Calculations on BaSrAl4S8 (C222) (-2% (100) biaxial strain) with SG4 yield a calculated Eg (direct) of 3.719 eV.